{"formula": "Cu (111), bare", "case": "HfCl4 adsorbed on a full inhibitor layer of 3-hexyne (bound by hexyne → C6H9* + ½ H2; 2.7 per nm²), cell footprint 1.48 nm², gas pressure set to 10 Pa", "xc": "transition-state theory on r2SCAN+rVV10", "remark": "not checked against measurements; the inhibitors move aside, over an unknown barrier; with estimated vibrations", "log10 of the equilibrium fractional coverage by the intact molecule at 250 °C, ignoring reactions": -4.0}
{"formula": "α-cristobalite SiO2(101) with OSiMe3 and OH coverages of 2.4 and 2.4 nm⁻²", "case": "O atom (in a molecule with no bond to the surface; bonded to H and C; accepting an H bond from O, donating an H bond to O) of intact adsorbed iPrOH, adsorbed at an areal density of 0.61/nm²", "xc": "r2SCAN on r2SCAN+rVV10 geometries", "remark": "one of several forms of this termination", "ground-state partial charge on O from Bader analysis [e]": -1.19, "atoms-in-molecules (AIM) charge on O with the core vacancy present and its charge counted [e]": -0.73, "change in adsorbate Bader electron population from the ground state to the core-hole state (overestimates electron transfer)": 0.12}
{"formula": "dissociation of adsorbed HCOOH into adsorbed COOH and H on Ru(10-11)", "xc": "harmonic transition-state theory on r2SCAN+rVV10//rev-vdW-DF2", "remark": "the same calculation in rev-vdW-DF2 missed its lab check on barriers", "log10(kf/s⁻¹) at 200 °C": 13.0, "log10(kf/s⁻¹) at 300 °C": 13.1, "log10(kf/s⁻¹) at 400 °C": 13.1, "log10(k_rev/s⁻¹) at 300 °C, per site at unit coverages": 4.1, "log10 of the reaction probability per incident gas molecule at 300 °C": 0.0}
{"formula": "scission of surface-bound Rh(CH2CHCH2)3 into surface-bound Rh(CH2CHCH2)2 and CH2CHCH2 on Rh(111) predosed with H to 5.1 atoms/nm²", "case": "surface cell area 1.57 nm²", "xc": "optB88-vdW//rev-vdW-DF2", "remark": "the same calculation in rev-vdW-DF2 missed its lab check on clean surfaces' barriers; the clean surface was searched harder than the layer; only an estimate, as no saddle converged; the clean surface's value is doubtful", "change in transition-state energy from the clean surface, with both energies relative to the gas [eV]": -0.12}
{"formula": "cubic CoSi2", "sg": "Fm-3m", "case": "free-standing 0.46 nm diameter [110] nanowire, 5 atoms/cell, cell formula Co2Si3", "xc": "r2SCAN", "remark": "not checked against measurements; magnetic here, unlike the bulk, perhaps spuriously", "excess energy with respect to bulk at 0 K with metallic cobalt as the reference for surplus atoms [eV/atom]": 1.499, "E_excess/A_nominal at 0 K (surplus atoms vs. metallic Co) [J m-2]": 2.21}
{"formula": "gas-phase dissociative ionization e⁻ + ReO3(OMe) → ReO3⁺ + OCH3 + 2 e⁻", "xc": "PBE0-D3(BJ)//ωB97X-D3(BJ)", "remark": "not checked against measurements", "0 K thermochemical limit for the reaction [eV]": 14.71}
{"formula": "wurtzite-type AlN", "case": "(0001) film, εxx = εyy = -2%", "xc": "r2SCAN", "remark": "the same calculation in r2SCAN+rVV10 missed its lab check", "thickness-mode electromechanical coupling coefficient kt² [%]": 3.6}
{"formula": "process Mo(NH3)F2(a) → Mo(NH2)(HF)F(a) on a β-Mo2N(001) slab terminated by Mo/N", "xc": "harmonic transition-state theory on rev-vdW-DF2", "remark": "this method missed its lab check on barriers", "log10(kf/s⁻¹) at 200 °C": 2.3, "log10(kf/s⁻¹) at 300 °C": 4.0, "log10(kf/s⁻¹) at 400 °C": 5.2, "log10 of the reverse rate coefficient in s⁻¹ at 300 °C": 11.2}